Computed values

| Crystal | Symmetry | System | Theory | Remark | Result |
|---|---|---|---|---|---|
| the product complex of the gas-phase protolysis NiCp(NO) + HCOOH → Ni(HCOO)(NO) + CpH | - | singlet | PBE0-D3(BJ)//ωB97X-D3(BJ) | not checked against measurements; spin-contaminated | H(298 K) − ΣH(free reactants, 298 K) 12.4 kJ/mol |
| the aqueous conversion of [MoO(NH2OH)(OH)3(H2O)] (octahedral, doublet, ligand bound by 1 O on N, protonated at amine N) to [MoO(NH2OH)(OH)3] (square pyramidal, doublet, ligand bound by 1 O on N, protonated at amine N) | - | balanced by liquid water; ligand, in any protonation state: hydroxylamine | ωB97M-V/SMD//B3LYP-D4 with 12 explicit outer waters and a learned potential's vibrations | not checked against measurements; unsure by about 10 kJ/mol | ΔG°(25 °C) 5.0 kJ/mol |
| reaction Rh(hfac)(CO)2* → Rh(CO)2* + hfac* on Rh(211) precovered with 5.6 CH3 per nm² | - | 1.78 nm² cell, hfac: hexafluoroacetylacetonate | harmonic transition-state theory on r2SCAN+rVV10//rev-vdW-DF2 | the same calculation in rev-vdW-DF2 missed its lab check on clean surfaces' barriers; a lower path may have been missed; only an estimate, as no saddle converged; the slab's lower magnetic state isn't used; may be too fast, as any rise to the separated fragments isn't counted; DFT didn't follow the whole path | log10 of the rate constant of the forward reaction in s⁻¹ at 200 °C 5.3; log10 of the rate constant of the forward reaction in s⁻¹ at 300 °C 6.5; log10 of the rate constant of the forward reaction in s⁻¹ at 400 °C 7.3; log10 of the unblocked reaction probability per gas-surface encounter at 300 °C (no blocking by the layer) 0.0 |
| reaction Ir(cod)(Cp)* → Ir(Cp)* + cod* on Ir(211) precovered with 1.6 (Cp) per nm² | - | 1.82 nm² cell, cod: 1,5-cyclooctadiene | rev-vdW-DF2 | this method missed its lab check on clean surfaces' barriers; the barrier may be far too high, as the path may not begin at the reactant's lowest pose; the path may rise further; any barrier to entering the layer is left out; only an estimate, as no saddle converged | transition-state energy relative to the gas-phase reactant -0.21 eV |
| hexagonal MoS2 (2H, P63/mmc) with 6.25% O occupancy of the S site (2.3×10²¹ O atoms/cm³) | - | bulk layered crystal, periodic array of neutral dopants, at the undoped r2SCAN+rVV10 lattice, site symmetry 3m | r2SCAN+rVV10 | not checked against measurements | ⟨d_NN⟩ around O 2.080 Å; magnitude of the O off-centring from the lattice site 0.46 Å; average bond length of the replaced host atom before doping 2.405 Å |
| the transition state of the gas-phase abstraction Ni(acac)2 + NH2 → Ni(CH3C(O)CHC(CH2)O)(acac) + NH3 | - | quartet path; acac: acetylacetonate | ωB97X-D3(BJ) | - | bond-breaking C···H distance 1.30 Å; Mayer bond order for the C-H bond being cleaved 0.58; interatomic distance R(N-H) of the incipient bond 1.31 Å; MBO of the forming N–H bond 0.48 |
| WCl6 adsorbed on the Si-terminated (112) surface of tetragonal WSi2 precovered with Si at 14.5 nm⁻² | - | 1.24 nm² cell | rev-vdW-DF2 | the layer rearranges into a lower form than its reference; an adsorbed state may be short-lived; the search may have missed a lower arrangement of the layer | nearest surface Si distance from adsorbate Cl 2.20 Å; longest W-Cl bond length in the adsorbate 2.65 Å |
| amorphous organosilicate dielectric (SiCOH) averaging 0.33 methyl groups per silicon atom (simulated as Si30C10O55H30) | - | reaction Si-CH3 + HBr → Si-Br + CH4 of one molecule with one Si-CH3 bond, at one 1.83 Å bond picked as typical, with the attacked Si bonded to 3 O and 1 C, and the leaving C to 3 H and 1 Si at angles of 110°, 111° and 111° to the bond | PBE0-D3(BJ) on r2SCAN+rVV10 geometries | not checked against measurements; the glass is a bond-switching model | reactant complex energy with respect to the isolated molecule and the empty glass -0.12 eV |
| bare (0001) surface of α-Al2O3 | - | band of the antisymmetric Al-O stretch of O bonded to three Al and Mo (2 modes per cell) at the reacting site after the step MoCl5 → MoCl4* + Cl*, 1.4 nm² cell | rev-vdW-DF2 | not checked against measurements; the product may have lower forms; less sure, as it couples to atoms that were held | infrared intensity per cell for polarization perpendicular to the surface 43 km/mol |
| PH3* → PH2* + H*, Al/Cu-terminated θ-CuAl2(101) | - | - | rev-vdW-DF2 | not checked against measurements | reaction energy for separately adsorbed reactants and products -0.45 eV |
| Ru(0001), with a full layer of H in fcc hollows | - | C atom (bonded to 2 H, O and C; one of 3 alike) of intact adsorbed (3-aminopropyl)triethoxysilane, coverage 0.63 per nm² | r2SCAN ΔSCF on r2SCAN+rVV10 geometries | not checked against measurements; at best metastable, as a reacted form is lower | core-level C 1s binding-energy shift (relative to C bonded to 2 H, O and C in gaseous APTES, after adding the adsorbate-free surface's work function) -0.53 eV; initial-state part of the C 1s shift (relative to C bonded to 2 H, O and C in gaseous APTES, after adding the adsorbate-free surface's work function) 0.90 eV; final-state (screening) part of the C 1s shift (relative to C bonded to 2 H, O and C in gaseous APTES, after adding the adsorbate-free surface's work function) -1.43 eV |
| OH,H-passivated AlN(10-10) (1 OH per outermost Al, 1 H per outermost N) | - | recoil ejection of Al(OH) from the surface, kick along the outward normal to the group Al(OH) as a whole, which has 3 Al-N bonds to the surface and whose Al lies 2.16 Å below the highest atom, 0.93 nm² cell at 0 K | r²SCAN | - | mean Al-N bond length between it and the substrate before the kick 1.89 Å; d(Al-O) within the group, prior to the kick 1.73 Å; d(O-H) within the group, prior to the kick 0.97 Å; initial net Bader charge of the group 1.60 e; atoms-in-molecules (AIM) charge on the kicked Al before the impulse 2.42 e; average QTAIM charge of the N atoms directly bonded to it before the impulse -2.28 e |
| Ni(CH3N(CH3)CH2CHN(CH3)CH3)Cl2(ads) → NiCl2(ads) + CH3N(CH3)CH2CHN(CH3)CH3(ads) on Ni(111) | - | - | r2SCAN+rVV10//rev-vdW-DF2 | this method puts whole depositions too far uphill | reaction energy for separately adsorbed reactants and products 0.18 eV |
| AlAs8Ga7 | F-43m, No. 216 | interstitial Mo, an ordered alloy | DD-RSH-CAM | - | shortest Mo–Ga separation, defect charge +2 2.57 Å; shortest Mo–Ga separation, defect charge +1 2.55 Å; shortest Mo–Ga separation, defect charge 0 2.54 Å |
| a single Ir adatom at an A step (with a square microfacet) of Re(0001) | - | - | transition-state theory on r2SCAN+rVV10 | this method missed its lab check on barriers | terrace diffusion hop rate per path at 25 °C 26 s⁻¹; terrace diffusion hop rate per path at 100 °C 4200 s⁻¹; terrace diffusion hop rate per path at 250 °C 1.4e+06 s⁻¹; terrace diffusion hop rate per path at 400 °C 3.5e+07 s⁻¹ |
| Si | Fd-3m, No. 227 | Mn on an interstitial site at the Shockley partial with a 90° angle between Burgers vector and dislocation line, Burgers vector 1/6⟨112⟩, line along ⟨110⟩, glide plane (111), core structure: glide set, with the double-period reconstruction, one defect per 15.4 Å of line | r²SCAN | - | nearest-neighbour distance of Mn in the bulk, charge state +1 2.42 Å; Löwdin partial charge of Mn in the bulk for the +1 charge state 0.80 e; Hirshfeld magnetic moment of Mn in the bulk in charge state +1 3.27 μ_B |
| monoclinic HfO2 | P2_1/c, No. 14 | pair made of W replacing Hf and a vacant O site, charge +1, spin 1/2, on the O site with 4 Hf at a mean 2.20 Å, about C1 symmetry, nucleus: Hf with 7 O at 2.03 to 2.26 Å, 3.55 Å from the atom with the most spin | PBEsol on HSE06 geometries | hardly checked against measurements for such a metal; the isotropic part lacks core polarization | A_iso(¹⁷⁷Hf) 9.89 MHz; ¹⁷⁷Hf dipolar HFC A_dip (A∥ = A_iso + 2A_dip) 0.63 MHz |
| hydroxylated anatase TiO2(001) surface (4.7 terminal OH/nm²) | - | surface O atom (bonded to Ti, and to Ti of the adsorbate; 0.1 Å above the adsorbate-free surface's top heavy atom) beside the adsorbed product of the step O-TiF3* + H2O → O-TiF2(OH)* + HF (earlier: TiF4 binds at O-H and loses F as HF), coverage 0.78 per nm² | r2SCAN+rVV10 | the real surface's full reconstruction is left out; the product may have lower forms | bonded O–Ti distance 1.79 Å; r(O_surf–Ti_ads) 1.80 Å |
| V_O–N complex near the a-SiO2/a-InGaZnO4 interface | - | 2.2 Å into the amorphous InGaZnO4 from interface 2 | r²SCAN | one site in one model; not checked against measurements | dissociation energy for release of a free N atom, defect charge q = 0 in both initial and final states 4.46 eV |
| the reactant complex of the gas-phase abstraction SiH(N(CH3)2)3 + Br → Si(N(CH3)2)3 + HBr | - | doublet | r2SCAN-D4//ωB97X-D3(BJ) | not checked against measurements | H(298 K) − ΣH(free reactants, 298 K) -79.1 kJ/mol |
| β-ZrF4(100) bearing one additional ZrF4 unit | - | reaction Zr(NH2)* + F* + NH3(g) → Zr(NH2)2* + HF(g) at the added Zr atom (originally bonded to 6 F), 1.54 nm² cell | HSE06-D3(BJ)//r2SCAN+rVV10 | not checked against measurements; a state may be metastable | reaction energy of ligand uptake 0.69 eV |
| dried amorphous SiO2 surface with strained, exposed Si and a free OH density of 1.4 nm⁻² | - | O atom (in CH3O; bonded to C, and to Si of the surface) of reacted SiPh(OMe)3 (split into C8H11O2Si (on O) and CH3O (on Si)), coverage 0.69 per nm² | PBEsol ΔSCF on r2SCAN+rVV10 geometries | not checked against measurements; one small patch, and a learned potential made the glass; the surface is metastable, as it has a lower form; other products may be lower | core-level O 1s binding-energy shift (relative to O bonded to C and Si in gaseous SiPh(OMe)3) -0.36 eV |
| amorphous In-Zn oxide (In:Zn = 1:1) | - | O atom (bonded to 2 In and 2 Zn; 3.84 Å from the defect) at interstitial H (charge +1; as a hydroxyl; nearest metals Zn at 2.3 Å, Zn at 2.3 Å, Zn at 2.6 Å, In at 2.6 Å and In at 2.8 Å) | HSE06 on r2SCAN geometries | such values missed their lab check; a learned potential made the glass | electric quadrupole coupling constant C_Q of the O-17 nucleus -2.18 MHz |
| bimolecular gas-phase exchange CoCl2 + Zn(C2H5)2 → Co(C2H5)Cl + Zn(C2H5)Cl | - | - | PW6B95-D3(BJ)//ωB97X-D3(BJ) | not checked against measurements | 298 K reaction enthalpy 0.9 kJ/mol |
| NbSi2 | P6_222, No. 180 | Ga replacing Nb | PBEsol on r2SCAN geometries | not checked against measurements | Ga impurity formation energy, referenced to bulk Ga and bulk Nb 4.08 eV |
| a-SnO2 | - | one Ne atom | r2SCAN on r2SCAN+rVV10 geometries | not checked against measurements; a learned potential made the glass | incorporation energy at the lowest-energy site (relative to the isolated gas species, negative if bound, median of 5 supercells) 0.65 eV |
| aqueous equilibrium [VO(C2HO4)(OH)(H2O)2]⁺ + C2H2O4 ⇌ [VO(C2HO4)(C2H2O4)(OH)(H2O)2]⁺ | - | ligand, in any protonation state: oxalate | ωB97M-V/SMD//B3LYP-D4 with no outer waters | not checked against measurements, and ωB97M-V/SMD's mean absolute error on binding constants is 9.3 log units | log K at 25 °C -3.7; standard molar Gibbs energy of reaction at 25 °C 20.9 kJ/mol |
| hydrogen interstitial near the heterointerface of an amorphous ZrO2 film on amorphous Al2O3 | - | 5.8 Å into the amorphous ZrO2 from interface 2, bonded to 1 O at charge +1, bonded to 2 Zr at charge -1, Fermi level at the VBM of amorphous ZrO2, against H2 molecules | r²SCAN | one site in one model; the H stays a proton, with its electrons on the stack's own atoms; not checked against measurements | E_form(q = 0) 1.37 eV |
| amorphous Ga2O3 | - | Ga atom (neighbours O at 1.82, 1.85, 1.85 and 1.91 Å; nearest metal Ga at 2.87 Å; 2.93 Å from the defect) at an O vacancy (charge +2; the missing O was bonded to 2 Ga; nearest metals Ga at 2.5 Å, Ga at 2.9 Å, Ga at 3.2 Å, Ga at 3.4 Å and Ga at 3.6 Å) | r²SCAN | not checked against measurements; a learned potential made the glass; includes a lasting rearrangement of the glass; without the cell's charged background, about 0.2 eV higher per unit of positive charge; with the core hole its sign may differ | Ga 1s XPS binding energy shift (initial-state approximation) referenced to the mean of all Ga sites in the defect-free film 0.70 eV; initial-state Ga 1s core-level binding energy shift relative to the same atom in the defect-free structure 0.83 eV |
| pristine (111) facet of Au | - | ordered monolayer of the thiol C11H22S (R-SH → RS* + ½ H2, R = undec-10-enyl), 4.58 molecules per nm², 1 per cell | rev-vdW-DF2 | this kind of calculation missed its lab check; without the metal adatoms that real thiolates bind; such tilts were far too large; without the herringbone reconstruction | polar angle of the tail axis measured from the substrate normal 38 degrees |
| a Si vacancy near the interface of pseudomorphic Ge on Si(001) | - | 2.1 Å into the Si from interface 1, at a site bonded to 4 Si | HISS | one site in one model; shallow levels aren't counted; the defect moves or rebonds away from this site; a nearby site is lower | energetically favored charge state with E_F at the VBM of germanium -1 e; charge state of lowest formation energy at the Ge conduction band minimum -2 e |
| gas-phase MoO2I2 + HN(CH3)2 ⟶ MoO2(N(CH3)2)I + HI | - | - | transition-state theory with Eckart tunneling on PBE0-D3(BJ)//ωB97X-D3(BJ) | the same calculation in ωB97M-V missed its lab check on rates | log10(k_∞/cm³ molecule⁻¹ s⁻¹) at 100 °C -17.4; log10(k_∞/cm³ molecule⁻¹ s⁻¹) at 200 °C -16.7; log10(k_∞/cm³ molecule⁻¹ s⁻¹) at 300 °C -16.3; log10(k_∞/cm³ molecule⁻¹ s⁻¹) at 400 °C -16.0 |